Computed values

transition-state theory on optB88-vdW//r²SCAN+rVV10 gives the reaction O-H* + BCl3 → O-BCl2* + HCl on a-Al2O3 with a surface OH coverage of 7.2 per nm² (1.11 nm² surface unit cell, gas-phase pressure of 10 Pa) (remark: r2SCAN+rVV10 missed its lab check on sticking probabilities; a lower path may exist; one patch of a glass that a learned potential made; other bonds change too; the saddle may be that of another motion; the slab has a lower form; with estimated vibrations) a log10 of the backward rate constant (s⁻¹) at 250 °C of 6.2 and a log10 of the reactive uptake coefficient at 250 °C of 0.0.